Calculated properties

NiBrI, two-dimensional (2D) nanosheet by HSE (remark: doubtful) -> ionization potential 5.9 eV
ordered Ge0.5Sn0.5Se2, two-dimensional (2D) nanosheet, with the lattice vectors of HfSnSe4 by GGA-PBE -> ionization potential 5.6 eV
CPH6F, two-dimensional (2D) nanosheet by GGA-PBEsol (remark: doubtful) -> ionization potential 6.8 eV
Mn2AsPO6, two-dimensional (2D) nanosheet by HSE03 (remark: not the ground state; doubtful) -> ionization potential 5.9 eV
SnZrS2Se2, two-dimensional (2D) nanosheet, uniaxially strained by +2% along a shortest lattice vector by HSE03 (remark: doubtful) -> ionization potential 6.5 eV